DFT results

Formula, Symmetry, Case, Functional, Remark, Result
ordered InAs0.875Sb0.125, I-42m, "Sn on the In site (SnIn) (next to 3 As and 1 Sb), site fraction 1/16", r2SCAN+rVV10+SOC, -, calculated energy gap between occupied and unoccupied states 0.000 eV
beta-ZrSi, -, "Pb on the Si site (PbSi), site fraction 1/12", AM05, -, density of states within about 0.4 eV of the Fermi energy 0.371 states/eV per atom
SrMg2Ag4, I4/mmm, "(100) surface, 14.3 Å film", r2SCAN+SOC, -, vacuum work function 3.9 eV
scandium indium gallium nitride Sc2In2GaN5, Immm, "(010) surface, thickness t = 6.8 Å", DFT (PBEsol), -, calculated VBM–CBM gap 0.6 eV
Ti2ZnAl, P4/mmm, "neutral Ti-on-Zn antisite, 32-atom cell, from the pure elements", TM, doubtful: it includes the strain energy of another functional's geometry, formation energy 0.9 eV
Rb4KI5, Immm, "neutral H interstitial, 30-atom cell", rev-vdW-DF2, "doubtful: differences from other cells or methods may come from unequal k-meshes, smearings or other settings", largest atomic spin magnetic moment 0.263 Bohr magnetons
2H-WSe2, -, "Ge on the W site (GeW), site fraction 1/18", HSE06+D3(BJ), -, substitution energy E_sub 4.5 eV
ordered Sr0.5Ca0.5Bi3, P4/mmm, "Ge on the Bi site (GeBi) (next to 8 Bi and 4 Sr), site fraction 1/24", HSE06 hybrid DFT, doubtful: it includes the strain energy of another functional's geometry, substitution energy E_sub 0.5 eV
TeP2O6F2, P-3, "2D form, 1-layer", r2SCAN+rVV10, -, calculated VBM–CBM gap 4.5 eV
Sc2Ge2Se5 (010), Cm, thickness t = 5.5 Å, PET-OMat-S (machine-learned potential), -, specific surface energy 0.1 J/m2
Co-Pt-Pd compound Co2PtPd, P4/nmm, -, DFT (PBEsol), -, polycrystalline transverse sound velocity 2.872 km s⁻¹; Debye temperature from elastic constants 408.1 K
CuIrGeS4, Imma, "Si on the Ge site (SiGe), site fraction 1/4", DFT-LDA, doubtful: it includes the strain energy of another functional's geometry, substitution energy E_sub -0.9 eV
La2Co2PbGe3Si2, C2, -, r2SCAN meta-GGA, -, ρ 7.574 g/cc; ⟨d_NN⟩ 2.469 Å; unit-cell edge length a 6.226 Å; lattice constant b 9.898 Å; unit-cell edge length c 6.243 Å; lattice angle β of the conventional cell 92.06 °
Co2Cu2In2BiSb, Pm, -, DFT-LDA, -, average volume per atom 16 A^3/atom
Sc-Co-Zn-Ga compound Sc4CoZnGa2, R-3m, "neutral Co-on-Zn antisite (CoZn), 32-atom host supercell", r2SCAN meta-GGA, -, mean radial displacement of the defect's first coordination shell (positive outward) -0.029 Å; maximum host-atom displacement 0.056 Å
palladium niobium selenide PdNb2Se6, C2/m, "neutral Pd-on-Se antisite (PdSe) (site 1 of 3), 45-atom host supercell", vdW-DF-cx, -, density of states within about 0.4 eV of the Fermi energy 0.265 states/eV per atom
La-Ga-Al compound LaGa4Al, Cmcm, "(110) surface, thickness t = 4.3 Å", HSE06 hybrid DFT, doubtful: it includes the strain energy of another functional's geometry, specific surface energy 0.8 J/m2
Sc-Ni-Zn compound Sc3NiZn2, Cmmm, "(010) surface, thickness t = 20.6 Å", rVV10, -, vacuum work function 4.1 eV
CdZn7S6Te2, Cm, "neutral Cd self-interstitial (Cd_{i}), 32-atom cell, μ_i = μ_i(pure element)", DFT (PBEsol), -, formation energy 2.8 eV
Mg4LaCu, P-62m, "neutral Mg-on-La antisite, 54-atom cell", r2SCAN meta-GGA, -, density of states within about 0.4 eV of the Fermi energy 0.577 states/eV per atom
Nb-Fe-Co compound Nb2Fe3Co, P6_3/mmc, -, r2SCAN meta-GGA, -, density of states within about 0.4 eV of the Fermi energy 1.025 states/eV per atom; spin polarization P close to the Fermi level 11.65 %; largest atomic spin magnetic moment 2.637 Bohr magnetons
Sr-Au compound SrAu3, R-3m, "(11-20) surface, thickness t = 9.3 Å", vdW-DF3-opt1, -, density of states within about 0.2 eV of the Fermi energy 0.285 states/eV per atom
Ir-Co-Pt compound Ir3Co4Pt, P4mm, "(110) surface, thickness t = 9.3 Å", DFT (PBEsol), -, specific surface energy 2.9 J/m2
titanium indium oxide Ti6In2O, P-3m1, "(10-10) surface, thickness t = 20.3 Å", DFT (PBEsol), -, specific surface energy 1.8 J/m2